With r2SCAN+U, we obtain for trigonal KY₂CuO₄ in P3̄m1, #164 a modulus of rigidity (G) of 41 GPa and a modulus of elasticity of 109 GPa.